Simulation summary

Q: What does r²SCAN give for Lu₂O₃ (Ia-3, No. 206) (spin-unpolarized)?
A: The energy of formation is -3.9 eV per atom.
In experiments on Lu2O3 (Ia-3), the formation enthalpy is -1878 kJ/mol (298 K).

Task: estimate the r2SCAN+rVV10 result for the (20-1) surface of Cu2ZrTe3 (C2/m).
Answer: ionization potential 4.7 eV